Computed values

Rh2NbSi [P4/mmm] was studied in r²SCAN, where its plasma frequency ω_p equals 5.09 eV, its square root of the mean-square Fermi velocity equals 5.74 ×10⁵ m/s, its bulk resistivity × electron mean free path equals 13.2 ×10⁻¹⁶ Ω m², its minimum unscreened plasma frequency equals 4.54 eV, its largest principal value of ω_p equals 5.34 eV and its resistivity × MFP along the best axis equals 11.8 ×10⁻¹⁶ Ω m².
Nb10Ge6B [P-31m] was studied in r²SCAN, where its plasma frequency ω_p equals 3.09 eV, its square root of the mean-square Fermi velocity equals 3.82 ×10⁵ m/s, its bulk resistivity × electron mean free path equals 20.6 ×10⁻¹⁶ Ω m², its minimum unscreened plasma frequency equals 2.94 eV, its largest principal value of ω_p equals 3.17 eV and its resistivity × MFP along the best axis equals 19.7 ×10⁻¹⁶ Ω m².
Within r²SCAN, Zn2CuPtMg2Sc2 [P-4m2] is found to have a plasma frequency ω_p of 5.13 eV, a square root of the mean-square Fermi velocity of 5.71 ×10⁵ m/s, a bulk resistivity × electron mean free path of 11.4 ×10⁻¹⁶ Ω m², a minimum unscreened plasma frequency of 5.04 eV, a largest principal value of ω_p of 5.17 eV and a resistivity × MFP along the best axis of 11.2 ×10⁻¹⁶ Ω m².
Pt4Sr3Ge2 [C2/m] was studied in r²SCAN, where its plasma frequency ω_p equals 3.15 eV, its square root of the mean-square Fermi velocity equals 4.69 ×10⁵ m/s, its bulk resistivity × electron mean free path equals 25.9 ×10⁻¹⁶ Ω m², its minimum unscreened plasma frequency equals 1.41 eV, its largest principal value of ω_p equals 4.25 eV and its resistivity × MFP along the best axis equals 15.4 ×10⁻¹⁶ Ω m².
ScTiRh6 [P4/mmm] was studied in r²SCAN, where its plasma frequency ω_p equals 5.60 eV, its square root of the mean-square Fermi velocity equals 4.40 ×10⁵ m/s, its bulk resistivity × electron mean free path equals 7.70 ×10⁻¹⁶ Ω m², its minimum unscreened plasma frequency equals 5.22 eV, its largest principal value of ω_p equals 5.77 eV and its resistivity × MFP along the best axis equals 7.34 ×10⁻¹⁶ Ω m².
Within r²SCAN, Ca3Zn2Al4 [C2/m] is found to have a plasma frequency ω_p of 3.39 eV, a square root of the mean-square Fermi velocity of 5.53 ×10⁵ m/s, a bulk resistivity × electron mean free path of 25.6 ×10⁻¹⁶ Ω m², a minimum unscreened plasma frequency of 2.87 eV, a largest principal value of ω_p of 4.17 eV and a resistivity × MFP along the best axis of 17.3 ×10⁻¹⁶ Ω m².
Within r²SCAN, Ir2Mg4Sr [P42/mnm] is found to have a plasma frequency ω_p of 3.98 eV, a square root of the mean-square Fermi velocity of 5.89 ×10⁵ m/s, a bulk resistivity × electron mean free path of 19.6 ×10⁻¹⁶ Ω m², a minimum unscreened plasma frequency of 3.66 eV, a largest principal value of ω_p of 4.13 eV and a resistivity × MFP along the best axis of 19.0 ×10⁻¹⁶ Ω m².
Ag5SiTe6 [C2/m] was studied in r2SCAN+rVV10, where its plasma frequency ω_p equals 3.41 eV, its square root of the mean-square Fermi velocity equals 4.96 ×10⁵ m/s, its bulk resistivity × electron mean free path equals 22.0 ×10⁻¹⁶ Ω m², its minimum unscreened plasma frequency equals 3.16 eV, its largest principal value of ω_p equals 3.56 eV and its resistivity × MFP along the best axis equals 20.4 ×10⁻¹⁶ Ω m².
Within r²SCAN, TaHf2C2 [C2/c] is found to have a plasma frequency ω_p of 3.87 eV, a square root of the mean-square Fermi velocity of 5.12 ×10⁵ m/s, a bulk resistivity × electron mean free path of 17.5 ×10⁻¹⁶ Ω m², a minimum unscreened plasma frequency of 3.21 eV, a largest principal value of ω_p of 4.52 eV and a resistivity × MFP along the best axis of 13.1 ×10⁻¹⁶ Ω m².
Ir2Ca2Ge [C2/c] was studied in r²SCAN, where its plasma frequency ω_p equals 2.12 eV, its square root of the mean-square Fermi velocity equals 4.61 ×10⁵ m/s, its bulk resistivity × electron mean free path equals 56.7 ×10⁻¹⁶ Ω m², its minimum unscreened plasma frequency equals 1.15 eV, its largest principal value of ω_p equals 3.07 eV and its resistivity × MFP along the best axis equals 29.0 ×10⁻¹⁶ Ω m².
NbFeB [P-62m] was studied in r²SCAN, where its plasma frequency ω_p equals 2.20 eV, its square root of the mean-square Fermi velocity equals 2.22 ×10⁵ m/s, its bulk resistivity × electron mean free path equals 26.3 ×10⁻¹⁶ Ω m², its minimum unscreened plasma frequency equals 1.77 eV, its largest principal value of ω_p equals 2.88 eV and its resistivity × MFP along the best axis equals 16.9 ×10⁻¹⁶ Ω m².
CuBaSi2 [Pmmn] was studied in r²SCAN, where its plasma frequency ω_p equals 3.66 eV, its square root of the mean-square Fermi velocity equals 6.02 ×10⁵ m/s, its bulk resistivity × electron mean free path equals 23.8 ×10⁻¹⁶ Ω m², its minimum unscreened plasma frequency equals 0.87 eV, its largest principal value of ω_p equals 4.51 eV and its resistivity × MFP along the best axis equals 16.0 ×10⁻¹⁶ Ω m².
In4AsSe3 [I4/mmm] was studied in r2SCAN+rVV10, where its plasma frequency ω_p equals 6.22 eV, its square root of the mean-square Fermi velocity equals 10.4 ×10⁵ m/s, its bulk resistivity × electron mean free path equals 13.6 ×10⁻¹⁶ Ω m², its minimum unscreened plasma frequency equals 5.91 eV, its largest principal value of ω_p equals 6.37 eV and its resistivity × MFP along the best axis equals 12.8 ×10⁻¹⁶ Ω m².
AlAg2La [P63/mmc] was studied in r²SCAN, where its plasma frequency ω_p equals 4.13 eV, its square root of the mean-square Fermi velocity equals 3.74 ×10⁵ m/s, its bulk resistivity × electron mean free path equals 14.0 ×10⁻¹⁶ Ω m², its minimum unscreened plasma frequency equals 2.33 eV, its largest principal value of ω_p equals 4.79 eV and its resistivity × MFP along the best axis equals 11.1 ×10⁻¹⁶ Ω m².
TcPt3 [I4/mmm] was studied in r²SCAN, where its plasma frequency ω_p equals 3.59 eV, its square root of the mean-square Fermi velocity equals 3.61 ×10⁵ m/s, its bulk resistivity × electron mean free path equals 14.9 ×10⁻¹⁶ Ω m², its minimum unscreened plasma frequency equals 2.75 eV, its largest principal value of ω_p equals 3.94 eV and its resistivity × MFP along the best axis equals 12.5 ×10⁻¹⁶ Ω m².
Within r²SCAN, SnAuCe [P63/mmc] is found to have a plasma frequency ω_p of 1.19 eV, a square root of the mean-square Fermi velocity of 2.70 ×10⁵ m/s, a bulk resistivity × electron mean free path of 101 ×10⁻¹⁶ Ω m², a minimum unscreened plasma frequency of 1.05 eV, a largest principal value of ω_p of 1.25 eV and a resistivity × MFP along the best axis of 94.4 ×10⁻¹⁶ Ω m².
Within r²SCAN, InCu2Sc3 [P4/mmm] is found to have a plasma frequency ω_p of 4.45 eV, a square root of the mean-square Fermi velocity of 4.69 ×10⁵ m/s, a bulk resistivity × electron mean free path of 11.9 ×10⁻¹⁶ Ω m², a minimum unscreened plasma frequency of 4.08 eV, a largest principal value of ω_p of 4.63 eV and a resistivity × MFP along the best axis of 11.2 ×10⁻¹⁶ Ω m².
Al2Cu7Y3 [R-3m] was studied in r²SCAN, where its plasma frequency ω_p equals 4.02 eV, its square root of the mean-square Fermi velocity equals 3.99 ×10⁵ m/s, its bulk resistivity × electron mean free path equals 12.8 ×10⁻¹⁶ Ω m², its minimum unscreened plasma frequency equals 3.50 eV, its largest principal value of ω_p equals 4.25 eV and its resistivity × MFP along the best axis equals 11.4 ×10⁻¹⁶ Ω m².
Within r²SCAN, Sc2YSe4 [P2/m] is found to have a plasma frequency ω_p of 3.35 eV, a square root of the mean-square Fermi velocity of 6.01 ×10⁵ m/s, a bulk resistivity × electron mean free path of 26.8 ×10⁻¹⁶ Ω m², a minimum unscreened plasma frequency of 2.93 eV, a largest principal value of ω_p of 3.62 eV and a resistivity × MFP along the best axis of 24.2 ×10⁻¹⁶ Ω m².
Cu2YbCa2O4Br2 [I4/mmm] was studied in r2SCAN+U+rVV10, where its plasma frequency ω_p equals 1.52 eV, its square root of the mean-square Fermi velocity equals 1.28 ×10⁵ m/s, its bulk resistivity × electron mean free path equals 70.9 ×10⁻¹⁶ Ω m², its minimum unscreened plasma frequency equals 0.07 eV, its largest principal value of ω_p equals 1.86 eV and its resistivity × MFP along the best axis equals 47.5 ×10⁻¹⁶ Ω m².
VWMo2 [P4/mmm] was studied in r²SCAN, where its plasma frequency ω_p equals 6.98 eV, its square root of the mean-square Fermi velocity equals 8.18 ×10⁵ m/s, its bulk resistivity × electron mean free path equals 8.84 ×10⁻¹⁶ Ω m², its minimum unscreened plasma frequency equals 6.97 eV, its largest principal value of ω_p equals 7.01 eV and its resistivity × MFP along the best axis equals 8.83 ×10⁻¹⁶ Ω m².
Co3Zr7 [P63mc] was studied in r²SCAN, where its plasma frequency ω_p equals 1.69 eV, its square root of the mean-square Fermi velocity equals 1.54 ×10⁵ m/s, its bulk resistivity × electron mean free path equals 28.5 ×10⁻¹⁶ Ω m², its minimum unscreened plasma frequency equals 1.63 eV, its largest principal value of ω_p equals 1.72 eV and its resistivity × MFP along the best axis equals 25.7 ×10⁻¹⁶ Ω m².
ZrSc5N6 [C2/m] was studied in r²SCAN, where its plasma frequency ω_p equals 4.21 eV, its square root of the mean-square Fermi velocity equals 7.79 ×10⁵ m/s, its bulk resistivity × electron mean free path equals 21.9 ×10⁻¹⁶ Ω m², its minimum unscreened plasma frequency equals 4.12 eV, its largest principal value of ω_p equals 4.37 eV and its resistivity × MFP along the best axis equals 20.3 ×10⁻¹⁶ Ω m².
Within r²SCAN, ZrPd2Pt5 [Fmmm] is found to have a plasma frequency ω_p of 3.99 eV, a square root of the mean-square Fermi velocity of 3.35 ×10⁵ m/s, a bulk resistivity × electron mean free path of 11.6 ×10⁻¹⁶ Ω m², a minimum unscreened plasma frequency of 3.68 eV, a largest principal value of ω_p of 4.45 eV and a resistivity × MFP along the best axis of 9.70 ×10⁻¹⁶ Ω m².